## Ga3RhSc2 in P63/mmc
optB88-vdW results
density of electronic states g(E) within roughly 0.4 eV on either side of the Fermi level: 0.661 states/eV per atom

## Bi3AuNi in P21/m
r²SCAN results
compression modulus: 52 GPa

## MoTa2N3(11-20) slab in P-6m2, t_film = 4.4 Å
HISS results
computed VBM–CBM gap: 0.0 eV

## In5AlP5Sb in P3m1, neutral In-on-P antisite (site 2 of 5), 48-atom cell
r2SCAN+D3(BJ)-ATM results
remark: doubtful
net μ_spin per cell: 0.222 μB
maximum local spin moment: 0.044 μB

## LaRhAl2 in Cmcm, (110) surface, 11.8 Å film
r2SCAN+SOC results
E_vac − E_F: 4.3 eV

## Nb5Cr4Fe in P4/mmm
optB88-vdW results
total magnetic moment per atom: 0.0 μB per atom

## Sc2SSe2 in Immm, As substituting for Se, 4.17% As
HSE results
remark: doubtful: the cells may be in different spin or electronic states, so their differences needn't come from the stated change
computed HOMO-LUMO energy gap ΔE_HL: 0.000 eV

## Ga4In2P5Sb in Cm, neutral gallium-site vacancy (site 2 of 4), 36-site supercell
HSE results
computed HOMO-LUMO energy gap ΔE_HL: 0.000 eV

## TiHf3O8 in Pm, phosphorus incorporated on the oxygen sublattice (site 4 of 8), substituted fraction x = 1/32
HSE results
cell parameter a: 5.617 Å
cell length b: 3.318 Å
cell length c: 6.468 Å
mean dopant–neighbour distance over the 14 closest atoms: 2.620 Å
relative change in volume per atom: 3.443 %

## CuCaO2 in P4/mmm, phosphorus incorporated on the oxygen sublattice, substituted fraction x = 1/16
r²SCAN results
cell parameter a: 3.888 Å
cell length c: 3.244 Å
mean dopant–neighbour distance over the 2 closest atoms: 2.061 Å
relative change in volume per atom: 5.441 %

## SnAl2Zn3Zr2 in F222
DFT-LDA results
density of electronic states g(E) within roughly 0.4 eV on either side of the Fermi level: 0.265 states/eV per atom

## Pd5Fe, thin (010)-oriented layer, ~11 Å thick, outermost Pd replaced by Pt
BEEF-vdW results
total magnetic moment per atom: 0.8 μB per atom